Simulation summary

With r2SCAN+rVV10 with HSE06 band edges, we obtain for cubic ZnS(110) deposited on cubic Si(110), coincidence cell 2 (remark: this method missed its lab check) a hole barrier from ZnS into Si of -1.75 eV and an electron barrier from Si into ZnS of 0.54 eV. In experiments on the interface of Si with ZnS, the valence band offset is 1.7 eV (in size, (001) face, Si(001) substrate). Calculations on zinc-blende BeTe(110) deposited on cubic GaAs(110) with r2SCAN+rVV10 with HSE06 band edges yield a hole barrier from BeTe into GaAs of -0.35 eV and an electron barrier from GaAs into BeTe of 0.72 eV.